Compound & Space group & System & Method & Mean atomic volume [Å³ per atom] \\
\hline
CoPdNi$_{2}$Si$_{8}$ & Cm & - & MACE-MPA-0 (machine-learned potential) & 14.0 \\
HfSnSe$_{4}$ & P$\bar{3}$m1 & (0001) biaxial strain, ε = +0.8% & MACE-MPA-0+D3(BJ) (machine-learned potential) & 25.7 \\